With RPBE//r2SCAN+rVV10, we obtain for the reaction Co* + 2 Cl* + 2 CO(g) → CoCl2(CO)2(g) at the added Co atom (originally bonded to 4 Cl) on CoCl$_{2}$ (10-14) with one CoCl$_{2}$ unit added (cell area 1.49 nm²) (remark: not checked against measurements; another spin state is close in energy; its electronic state is in doubt) an overall reaction energy per atom removed of -1.33 eV.

With DFT (r2SCAN), we obtain for diffusion of the pair of substitutional W and a vacancy on Al sites along the Σ5 (310)[001] symmetric tilt grain boundary in CsCl-type RhAl (remark: not checked against measurements) a migration barrier (along [1-30]) of 4.54 eV.